First-principles data

m-HfO₂, substitutional Sn on the Hf site, μ_tot(q = +1) = 1 μB, μ_tot(q = 0) = 0 μB | HSE (remark: from an extrapolated curve; such values missed their lab check) | relaxation energy (charge +1, from the geometry of charge 0) 0.90 eV | Huang Rhys factor (charge +1, from the geometry of charge 0) 28
diamond cubic Si [Fd-3m], interstitial Co, in its lowest form at each charge | r²SCAN | relaxation volume (charge +1, Fermi level at the valence band top) 2.8 Å³ | relaxation volume (charge +1, Fermi level at the conduction band bottom) 0.0 Å³ | slope of the formation energy with tensile biaxial strain in the (001) plane (charge +1, Fermi level at the valence band top) -22 meV/% | slope of the formation energy with tensile strain under uniaxial stress along [110] (charge +1, Fermi level at the valence band top) -10 meV/%
isolated neutral V–Cs atom pair, lowest state found, E(AB) − E(A) − E(B) | scalar-relativistic PBE0 (remark: not checked against measurements) | interaction energy (2.2 Å apart) 1.349 eV | interaction energy (2.4 Å apart) 0.503 eV | interaction energy (2.6 Å apart) -0.015 eV | interaction energy (2.8 Å apart) -0.361 eV
reaction Al(iPr-amd)(C2H5)* → Al(iPr-amd)* + C2H5* on Al/Co-terminated CoAl(110), iPr-amd: N,N'-diisopropylacetamidinate | r2SCAN+rVV10//rev-vdW-DF2 (remark: the same calculation in rev-vdW-DF2 missed its lab check; the slab's lower magnetic state isn't used; the top lies below the separated reactants or products) | activation barrier from the adsorbed reactant -0.08 eV
zinc-blende GaAs [F-43m], Pd on Ga's site | r2SCAN with HSE06 band edges (remark: a charge may not be stable; a further charge may be stable) | lowest stable charge -2 e
thermal ALD of CuAl2 on Al-terminated θ-CuAl2(001) from [Cu(Me-amd)]2, then AlH3(N(CH3)3), doses: 10 Pa for 2 s then 100 Pa for 10 s, with 5 s purges, Me-amd: N,N'-dimethylacetamidinate | a mean-field microkinetic model on RPBE//rev-vdW-DF2 (worse than guessing on published processes) (remark: this model missed its lab check; growth from the precursor alone may be false; the precursor already loosens a ligand as it lands; the model has no sink for the precursor's carbon, so any that stays limits growth; saturation is unsure, as dense layers rebuild the surface; unlimited, CVD-like growth from an endless supply of gas, off the film's composition, with solid C favoured; the co-reactant alone keeps depositing its own metal) | net Al growth per cycle (400 °C) 0.00 atoms/nm² | net Cu growth per cycle (400 °C) 1500 atoms/nm²
gas-phase dissociative electron attachment e⁻ + B(NHMe)3 → B(NHMe)2 + NHMe⁻ | B2GP-PLYP-D3(BJ)//ωB97X-D3(BJ) (remark: not checked against measurements) | thermochemical threshold energy at 0 K 4.64 eV
t-ZrO₂:Ca (P42/nmc) with 3.12% Ca on the cation sublattice and 1.56% charge-compensating V_O on the O sublattice, zero stress, one Zr₃₁CaO₆₃ special quasirandom structure (SQS) | GGA-PBEsol (remark: the same calculation in r2SCAN+rVV10 missed its lab check) | mean static permittivity (at fixed strain) 48.7 | lowest principal static permittivity (at fixed strain) 21.2 | middle principal static permittivity (at fixed strain) 60.4 | highest principal static permittivity (at fixed strain) 64.6